Simulation summary

scalar-relativistic PBE0 predicts that an isolated system of one neutral copper atom and one neutral barium atom (most stable electronic state found, E = 0 for the dissociated atoms) (remark: not checked against measurements) has a potential energy of interaction with the atoms 2.2 Å apart of -0.149 eV and a potential energy of interaction with the atoms 2.4 Å apart of -0.964 eV.

scalar-relativistic PBE0 gives an isolated pair of neutral Na and W atoms (lowest electronic state found, relative to the separate atoms) (remark: not checked against measurements; lacks spin-orbit coupling, which matters here) a potential energy of interaction with the atoms 0.9 Å apart of 144.0 eV, a potential energy of interaction with the atoms 1 Å apart of 95.33 eV, a potential energy of interaction with the atoms 1.1 Å apart of 63.54 eV, a potential energy of interaction with the atoms 1.2 Å apart of 42.01 eV, a potential energy of interaction with the atoms 1.3 Å apart of 28.19 eV and a potential energy of interaction with the atoms 1.4 Å apart of 19.16 eV.